otherwise clean Si(001)-2×1, with its top two layers of Ge, reaction Cl* + H* → HCl(g) (recombinative desorption) at neighbouring atoms of two dimers in one row (Ge-Cl and Ge-H), 2.36 nm² cell
functional: transition-state theory on HSE06-D3(BJ)//r²SCAN+rVV10
remark: r2SCAN+rVV10 missed its lab check on barriers; a state with two lone dangling bonds may have a lower, spin-polarized form; the products lie above the transition state
log10 of the rate constant of crossing the barrier in s⁻¹ (400 °C): 3.8
log10 of the rate constant of crossing the barrier in s⁻¹ (600 °C): 5.9
log10 of the rate constant of crossing the barrier in s⁻¹ (800 °C): 7.2
log10 of the rate constant of crossing the barrier in s⁻¹ (1000 °C): 8.1

gas-phase silylation Rh(CH2CHCHCH2)Cp + SiH4 → Rh(CH2CHCHCH2)(SiH3) + CpH
functional: ωB97M-V//ωB97X-D3(BJ)
remark: not checked against measurements; the saddle lies below the separated products; part of the path wasn't followed, so the barrier may be higher; a far lower saddle may exist
activation enthalpy at 298 K (from separated reactants, singlet path): 129.6 kJ/mol

dipolar dissociation (DD) channel e⁻ + PtBr(CO) → Br⁻ + [Pt(CO)]⁺ + e⁻ (gas phase)
functional: r²SCAN-D4//ωB97X-D3(BJ)
remark: not checked against measurements
thermochemical threshold energy at 0 K: 8.81 eV

a-Si₃N₄ surface bearing 4.3 NH₂ groups and 4.3 NH groups per nm², reaction N-H* + Ru(tmm)(CO)3 → N-Ru(CO)3(tmm·H)* (Ru(tmm)(CO)3 = tricarbonyl(trimethylenemethane)ruthenium) at a full inhibitor layer of butanoic acid (bound by nPrCOOH + NH2* → C4H7O2* + NH3; 4.3 per nm²), less one molecule per cell,, 1.16 nm² slab cell, gas phase at 10 Pa
functional: transition-state theory on HSE06-D3(BJ)//r²SCAN+rVV10
remark: not checked against measurements; its edge-sharing tetrahedra may be unusually reactive; no saddle was found; one patch of a glass that a learned potential made; the product can fall back, so it assumes a further step that takes 1 s; the products lie above the transition state; the slab has a lower form; with estimated vibrations
log10 of the net rate per site in s⁻¹, ignoring competing reactions (150 °C): -32.0
log10 of the net rate per site in s⁻¹, ignoring competing reactions (250 °C): -28.5
log10 of the net rate per site in s⁻¹, ignoring competing reactions (350 °C): -26.1

O vacancy near the interface of SiO₂ on Si₃N₄, d_int = 0.2 Å (in a-Si₃N₄, from interface #1)
functional: r²SCAN
remark: one site in one model; one charge is only metastable; the defect moves or rebonds away from this site; the same calculation in HSE06 missed its lab check
transition level above valence band of amorphous Si3N4 (+1/0): -1.31 eV

bare Cu(111), RuO4 adsorbed on a full inhibitor layer of pivalic acid (bound by tBuCOOH → C5H9O2* + ½ H2; 3.4 per nm²), less one molecule per cell,, 1.48 nm² cell
functional: r²SCAN+rVV10
remark: the inhibitors move aside, over an unknown barrier
shortest distance from the molecule's O to the surface's Cu: 1.96 Å
height of the precursor's Ru above the undisturbed layer's top heavy atom: -2.4 Å
net Bader charge of the adsorbed molecule: -2.01 e

gas-phase dissociative ionization e⁻ + CNMe → CN + CH3⁺ + 2 e⁻, parent molecule: methyl isocyanide
functional: PBE0-D3(BJ)//ωB97X-D3(BJ)
thermochemical threshold energy at 0 K: 14.36 eV

low quartz (silicon dioxide), silicon vacancy, N↑ − N↓ equivalent to 0 μB at q = -2 and 1 μB at q = -3
functional: r²SCAN
remark: a lower electronic state was found; an unsure charge correction; one vibration describes it poorly; such barriers missed their lab check, and real ones can be far lower
classical capture barrier from the configuration-coordinate curves (electron capture at charge -2): 0.20 eV